First-principles data

* gaseous Hf(NMe2)3(OSiH3), name: tris(dimethylamido)(siloxo)hafnium: B2GP-PLYP-D3(BJ)//ωB97X-D3(BJ) (remark: not checked against measurements) ionization energy without geometry relaxation 7.95 eV, adiabatic IE 7.13 eV
* gaseous TeMe(NiPr2), name: (diisopropylamido)(methyl)tellurium: ωB97M-V//ωB97X-D3(BJ) (remark: not checked against measurements) ionization energy without geometry relaxation 7.57 eV, adiabatic electron affinity for forming the anion as weakly bound fragments 0.39 eV, vertical electron detachment energy of the weakly bound anionic fragment complex 1.97 eV
* gaseous MnCp(CO)2(NCMe), name: (acetonitrile)dicarbonyl(cyclopentadienyl)manganese: B2GP-PLYP-D3(BJ)//ωB97X-D3(BJ) (remark: not checked against measurements) ionization energy without geometry relaxation 7.14 eV